Formula	System	Functional	Remark	Result
free-standing (101) slab of polar orthorhombic (Pca21) HfO2 with 8 cation layers	polar c axis, 36 Å² surface cell with 3 H2O adsorbed per face and 1 H⁺ moved from the P+ face to the P− face	r2SCAN+rVV10	not checked against measurements	effective coordination number in cation layer 1 (counted from the polarization's positive face) 6.2; effective coordination number in cation layer 2 (counted from the polarization's positive face) 7.2; effective coordination number in cation layer 3 (counted from the polarization's positive face) 6.8; effective coordination number in cation layer 4 (counted from the polarization's positive face) 6.8; effective coordination number in cation layer 5 (counted from the polarization's positive face) 6.8; effective coordination number in cation layer 6 (counted from the polarization's positive face) 6.8
unsupported 2-cation-layer ZrO2 (-111) slab cleaved from the monoclinic P21/c phase	surface oxygen replaced by fluorine (2 F per O), 4 O exchanged per side per 44 Å²	r2SCAN+rVV10	not checked against measurements; it may have no barrier to the lower form; only metastable	effective coordination number in cation layer 1 (counted from the face with the higher vacuum level) 6.7; effective coordination number in cation layer 2 (counted from the face with the higher vacuum level) 6.6
antipolar o-Hf0.5Zr0.5O2 (100) film (Pbca, freestanding, 6 cation layers thick)	orientation given in the axes of a 10.0 × 5.2 × 5.1 Å cell, Hf planes alternating with Zr planes, both faces clean	r2SCAN+rVV10	not checked against measurements	effective coordination number in cation layer 1 (counted from the surface, mean of both faces) 5.4; effective coordination number in cation layer 2 (counted from the surface, mean of both faces) 6.8; effective coordination number in cation layer 3 (counted from the surface, mean of both faces) 6.9